Calculations on a nickel-on-hafnium substitution in CdI2-type HfS$_2$ with hybrid DFT (HSE06) yield a nearest-neighbor Ni-S distance (charge state 0) of 2.32 angstrom, an off-center displacement of Ni (charge state 0) of 0.00 angstrom, a nearest-neighbor Ni-S distance (charge state -1) of 2.34 angstrom, an off-center displacement of Ni (charge state -1) of 0.00 angstrom, a nearest-neighbor Ni-S distance (charge state -2) of 2.50 angstrom and an off-center displacement of Ni (charge state -2) of 0.00 angstrom.